DFT results

1. Fe_Ga substitutional defect near the SiO<sub>2</sub>/GaN interface, polar-face model, at a depth of 3.2 Å in GaN, measured from interface 1 between its Ga face (0001) and SiO<sub>2</sub>: HISS (remark: one site in one model; shallow levels aren't counted) stable charge state q at E<sub>F</sub> = E<sub>V</sub> (GaN) 0.00 e, lowest-energy charge state with the Fermi level at the GaN CBM -1 e